DFT results

clean Ag(111) single-crystal surface, ordered monolayer of the carboxylic acid C3H6O2 (R-COOH → RCOO* + ½ H2, R = ethyl), coverage 4.63 molecules nm⁻², 1 per surface cell / optB88-vdW on rev-vdW-DF2 geometries (remark: not checked against measurements) / average reaction energy per adsorbate (uncoated surface and gas as reference, negative = favourable) -0.57 eV
TaN(001)/a-Al$_{2}$O$_{3}$/TaN(001) (+4.8 O/nm²), N atom (bonded to 6 Ta at 2.17 to 2.29 Å; bonded to the added Ta; in the electrode's outer plane) at Ta on Al's site (2.4 Å into the amorphous Al2O3 from the electrode's outer plane) in a stack / DFT-r2SCAN (remark: one small model of the interface; the stack has a lower, rebuilt form) / ground-state atoms-in-molecules (AIM) charge on N -1.78 e
I adatom on Si-precovered (15.6 per nm²), Si-terminated NbSi$_{2}$(10$\bar{1}$2), supercell area of 1.53 nm² / rev-vdW-DF2 (remark: the surface itself rearranges; the layer rearranges into a lower form than its reference; an adsorbed state may be short-lived; the layer has a lower arrangement that the search missed; the layer is metastable) / shortest I–Si bond length between adsorbate and surface 2.51 Å
clean bixbyite Y$_{2}$O$_{3}$(111) surface, C atom (in C2H5O; bonded to 2 H, O and C) of reacted EtOH (split into C2H5O (on Y) and H (on O)), adsorption density 0.52 nm⁻² / r²SCAN ΔSCF on r²SCAN+rVV10 geometries (remark: its lab check passed, but had no case like this; other products may be lower) / C 1s core ionization energy (relative to the vacuum level of the surface with no adsorbate, calibrated using one experimental peak) 291.27 eV
amorphous InGaZnO$_{4}$ with a low mass density of 5.53 g cm⁻³, O atom (bonded to 2 Ga and 1 Zn; 3.47 Å from the defect) at an O vacancy with one H 2.2 Å away (charge -1; as H on metal; the missing O was bonded to 2 In and 1 Ga; the metals nearest to the vacant site are In at 1.4 Å, In at 1.9 Å, Ga at 2.9 Å, Zn at 3.0 Å and Ga at 3.1 Å) / LAK on r²SCAN geometries (remark: such values missed their lab check; a learned potential made the glass; it may ionize in a larger cell; metals trap two of the electrons, and in HSE06 such forms are almost never as stable as charge +1) / ¹⁷O QCC (C_Q) -4.67 MHz
α-Ga$_{2}$O$_{3}$:Hf (R-3c) with 1.56% of Ga replaced by Hf (6.5 × 10^20 cm^-3), periodic dopants in charge state q = 0, undoped lattice parameters from r2SCAN, w/o SOC / DFT-r2SCAN (remark: not checked against measurements) / Fermi level relative to the conduction band minimum of the undoped host at the same electron concentration with a jellium background 0.885 eV
clean bixbyite In$_{2}$O$_{3}$(111) surface, O atom (in HO2; bonded to O, and to 2 In of the surface) of reacted H2O2 (split into HO2 (on In) and H (on O)), adsorption density 0.56 nm⁻² / r²SCAN ΔSCF on r²SCAN+rVV10 geometries (remark: not checked against measurements; other products may be lower) / initial-state contribution to the O 1s XPS shift relative to O bonded to H and O in the isolated H$_{2}$O$_{2}$ molecule -0.37 eV
bare TiN(100), reaction H2S → SH* + H* (dissociative adsorption), 1.16 nm² cell / r²SCAN+rVV10 (remark: not checked against measurements) / best-site reaction energy, separated reactants to product (best of the sites found) -1.14 eV
wet-etch step in which aqueous OH⁻ breaks the Ge-H bond of SiGe (modeled as the cluster Ge(GeH$_{3}$)(SiH$_{3}$)$_{2}$-H), extra explicit H2O: 3, etchant: 1 mol/L, pathway: direct, no adduct / r²SCAN-D4/SMD//B3LYP-D4 (remark: this method missed its lab check; the change with temperature is unreliable; ωB97M-V's barriers for Ge and SiGe are far above those from measured etch rates) / log10 of the Eyring rate constant per bond (s⁻¹) at 80 °C and 1 M etchant -6.5
amorphous ZrO2, reaction Zr-O + H2S → Zr-SH + H-O of one molecule with one Zr-O bond, lowest found in a search over such bonds / r²SCAN on r²SCAN+rVV10 geometries (remark: barely checked against measurements; a learned potential made the glass; probably about 0.2 eV too low, to judge by coupled cluster on molecules; the search is unsure in glasses with a metal; the molecule may have easier ways to react; the attacked bond doesn't fully break) / energy of the activated complex relative to the free gas and the bare glass 1.50 eV
BCl$_{3}$ on the clean C(100) (2×1) surface, dimers symmetric, coverage 0.99 per nm², reacted: split into BCl2 (on C) and Cl (on C), 1 B-Cl bond opened / RPBE-D3//r²SCAN+rVV10 (remark: the same calculation in r2SCAN+rVV10 missed its lab check; other products may be lower) / energy of reactive adsorption from the gas phase, negative for exothermic adsorption -2.45 eV
amorphous Ga-Zn-O with Ga:Zn = 1:1, O atom (bonded to 1 Ga and 3 Zn; 3.36 Å from the defect) at interstitial H (charge -1; as a hydroxyl; nearest metals Ga at 2.5 Å, Zn at 2.6 Å, Zn at 2.8 Å, Zn at 2.8 Å and Ga at 3.1 Å) / DFT-r2SCAN (remark: such values missed their lab check; a learned potential made the glass; metals trap two of the electrons; includes a lasting rearrangement of the glass) / ¹⁷O QCC (C_Q) 3.83 MHz / quadrupolar asymmetry parameter η$_{Q}$ 0.35
a free-standing (001) film of 6 cation layers cut from monoclinic (P21/c) ZrO2, 2×1 cell, bare, doped with 1 Nb for Zr and 1 N for O per 54 Å² cell, dopants in the second cation layer / r²SCAN+rVV10 (remark: not checked against measurements) / mean CN_eff(Nb) 4.7 / mean distance from Nb to its bonded neighbours 1.954 Å / avg. Nb partial charge (Bader) 2.71 e / average number of cation neighbors of N 3 / mean distance from N to its bonded neighbours 2.080 Å / avg. N partial charge (Bader) -1.54 e
elementary step HCOOH(ad) → COOH(ad) + H(ad) on acac-modified Ru(0001) (ligand density 2.5 nm⁻²), 1.59 nm² cell, acac: acetylacetonate / r²SCAN+rVV10//rev-vdW-DF2 (remark: the same calculation in rev-vdW-DF2 missed its lab check on clean surfaces' barriers; the saddle is mainly another motion than the bond's breaking; the clean surface's cell may differ in width) / difference in gas-referenced transition-state energy between the covered and clean surfaces (covered − clean) 0.27 eV
monoclinic hafnia, vacancy-W pair ($\mathrm{V_{O}}$–$\mathrm{W_{Hf}}$), O site with 3 Hf ligands, mean bond length 2.08 Å, net spin moment 1 μB when the charge is +3 and 2 μB when it is +2 / DD-r²SCAN (remark: the spin is unsure; the pair isn't bound at some charges; such values missed their lab check) / 0 K emission peak width (FWHM) for capture of a CBM electron by the +3 charge state 0.55 eV
SiH$_{3}$Br* → SiH$_{2}$Br* + H* on Si-terminated ZrSi$_{2}$(021) (c < a < b) / harmonic transition-state theory on RPBE//rev-vdW-DF2 / log₁₀ of the forward rate constant k$_{f}$ (s⁻¹) at 200 °C 10.3 / log₁₀ of the forward rate constant k$_{f}$ (s⁻¹) at 300 °C 10.7 / log₁₀ of the forward rate constant k$_{f}$ (s⁻¹) at 400 °C 10.9 / log10 of the reverse rate coefficient in s⁻¹ per surface site at 300 °C, for unit coverages of the reacting species 1.6 / common logarithm of the reaction probability per molecule striking the surface from the gas at 300 °C -6.3
adsorbed CH$_{3}$CH$_{2}$CH$_{2}$CH on Rh(100) / optB88-vdW//rev-vdW-DF2 (remark: the same calculation in rev-vdW-DF2 missed its lab check) / energy of formation from CH$_{4}$(g) and H$_{2}$(g) 2.17 eV
bare Al(111), ordered monolayer of the phosphonic acid C18H39O3P (R-PO(OH)2 → RPO3H* + ½ H2, R = octadecyl), 3.63 molecules per nm², 1 per cell / rev-vdW-DF2 (remark: not checked against measurements; a thicker slab binds a little more weakly) / average reaction energy per adsorbate (uncoated surface and gas as reference, negative = favourable) -3.96 eV / reaction energy per unit area relative to the uncoated surface and gas-phase molecules (negative = favorable) -14.4 eV/nm²
reaction Ir(EtCp)(cod)* → Ir(EtCp)* + cod* on Ir(100), cod: 1,5-cyclooctadiene / rev-vdW-DF2 (remark: this method missed its lab check; only an estimate, as no saddle converged) / activation barrier relative to the adsorbed reactant 3.24 eV / E$_{a}$,app (from the gas-phase reactant) 1.43 eV
polar o-phase (Pca21) Hf$_{0.5}$Zr$_{0.5}$O$_{2}$ (111) layer between two grounded Rh (111) contacts, 6 cation planes thick, ordered alloy, fcc Rh strained to fit the film, abrupt single-domain model, polarization counted from cubic fluorite, with 1 O added for each outermost cation at its top interface, polarized toward the top interface / PBEsol on r²SCAN+rVV10 geometries (remark: not checked against measurements) / n-type Schottky barrier shift at the top interface with respect to the stoichiometric case 0.69 eV
a-In–Ga–Zn–O with cation ratio In:Ga:Zn = 3:2:1, O atom (bonded to 2 Ga and 1 Zn; 3.09 Å from the defect) at an O vacancy (charge +2; the missing O was bonded to 1 In and 2 Ga; nearest metals In at 1.9 Å, Ga at 2.2 Å, Ga at 2.7 Å, Ga at 3.4 Å and Ga at 3.5 Å) / DFT-r2SCAN (remark: not checked against measurements; a learned potential made the glass; includes a lasting rearrangement of the glass; without the cell's charged background, about 0.2 eV higher per unit of positive charge; with the core hole its sign may differ) / O 1s BE shift (initial state only) vs. mean O BE of the defect-free film 0.14 eV / initial-state O 1s core-level binding energy shift relative to the same atom in the defect-free structure 0.08 eV
amorphous In-Ga-O with In:Ga = 1:2, O atom (bonded to 2 In and 1 Ga at 1.83 to 2.26 Å), quenched structure 5, no defects / r²SCAN with semicore states (remark: such values missed their lab check; a learned potential made the glass) / ¹⁷O QCC (C_Q) 5.38 MHz
tetragonal STO [No. 140], H-Na pair ($\mathrm{H_{i}}$–$\mathrm{Na_{Sr}}$), charge 0, atom: O with 1 H at 0.97 Å, 2 Ti at 2.11 Å and 3 Sr at 2.75 to 3.08 Å, 1.0 Å from the defect / HSE06 ΔSCF on r²SCAN geometries (remark: such values missed their lab check) / O 1s core-level shift relative to the same site in the perfect crystal 2.27 eV / O 1s core-level shift with respect to the site-averaged pristine bulk value 2.27 eV
the aqueous reaction H2O2 + Ge(GeH3)2(OGeH3)2 → H2O + Ge(GeH3)(OGeH3)3, undissociated molecules at 1 mol/L in pure water, no explicit solvent / LC-ωPBE-D3(BJ)/SMD//B3LYP-D4 (remark: checked against only a few measurements) / ΔG of reaction (25 °C) -377.8 kJ mol⁻¹